Calculated properties

We ran r2SCAN meta-GGA on GaAl2N2P (space group P3m1, No. 156) (-2.25% uniaxial strain along [11-20], other dimensions held) (remark: doubtful) and found that its resistivity at 300 K is 35.3 μΩ cm.
We ran HSE06 hybrid DFT on V6Mo (space group R-3, No. 148) (-3% biaxial strain in the (0001) plane) and found that its computed band gap is 0.00 eV.
When L11 PtPd (space group R-3m) is calculated with r2SCAN meta-GGA, the lattice constant a is 2.765 Å, the lattice constant c is 13.64 Å, the density is 16.63 g/cm³, the mean distance to the nearest neighbour is 2.765 Å and the shortest distance from Pt to another atom is 2.765 Å.
We ran DFT (PBEsol) on HfTe (space group P-6m2, No. 187) and found that its density of states within about 0.2 eV of the Fermi level is 0.122 states/eV per atom, its shear modulus (Hill average) is 64.63 GPa, its Young's modulus (Hill average) is 162.8 GPa, its elastic constant C11 is 154.4 GPa, its elastic constant C12 is 68.91 GPa and its elastic constant C13 is 96.25 GPa.